Simulation summary

Crystal & Space group & Case & Method & Remark & Result \\
\hline
Ca2LaRuO6 & Pc & - & r2SCAN & without scattering by spins & κ_lat along the a axis at room temperature from the phonon Boltzmann equation in r2SCAN 2.13 W m-1 K-1; lattice contribution to the thermal conductivity along b at room temperature (Boltzmann transport, r2SCAN meta-GGA) 2.19 W m-1 K-1; lattice thermal conductivity κL in the c direction at room temperature from the phonon BTE with the r2SCAN functional 2.14 W m-1 K-1; lattice contribution to the thermal conductivity at room temperature (directional average, single isotope per element, r2SCAN + BTE) 2.17 W m-1 K-1; max. principal κL (300 K, BTE, r2SCAN) 2.19 W m-1 K-1 \\
Fe5Ni & Cmmm & - & r2SCAN, from the optical spectrum & - & free-carrier plasma frequency ωp 6.42 eV \\
CaCu3Sn4O12 & #204 & - & Boltzmann equation in r2SCAN+U & - & r2SCAN+U BTE mode-averaged phonon linewidth normalized by frequency at room temperature 2.48 % \\
kesterite-type Cu2MgSnS4 & - & (213)-oriented surface & r2SCAN+rVV10 & may be polar & surface energy per unit area 0.72 J/m2 \\